Simulation summary

r²SCAN+rVV10 run on Cu(111) (clean surface), N atom (bonded to 2 C and Ti, and to Cu of the surface; one of 2 alike) of intact adsorbed Ti(NMe2)4, surface concentration Γ = 0.67 nm⁻² finished: shortest N–C bond = 1.46 angstrom, longest N-C bond distance = 1.47 angstrom, d_N-Ti = 2.01 angstrom, distance from adsorbate N to the bonded surface Cu atom = 2.12 angstrom, vertical distance above the highest heavy atom of the adsorbate-free surface = 2.4 angstrom
r²SCAN+rVV10 run on amorphous InGaZnO4 bearing 6.9 OH groups per square nanometer, N atom (in C2H7NSi; bonded to 2 C and Si; accepting an H bond from O) of the adsorbed product of the step O-H* + O-SiH(NMe2)2* → (O)2SiH(NMe2)* + HNMe2 (earlier: SiH(NMe2)3 binds at O-H and loses NMe2 as HNMe2), surface concentration Γ = 0.86 nm⁻² (remark: one small patch, and a learned potential made the glass; the surface is metastable, as it has a lower form; the product may have lower forms) finished: shortest N–C bond = 1.45 angstrom, longest N-C bond distance = 1.46 angstrom, d_N-Si = 1.75 angstrom, H-to-acceptor distance in the hydrogen bond received from oxygen = 2.11 angstrom, vertical distance above the highest heavy atom of the adsorbate-free surface = 0.0 angstrom